Mo2Zr Laves phase was studied in BLYP, where its lattice constant a equals 7.701 Å. As measured, it has a = 7.58 Å (C15).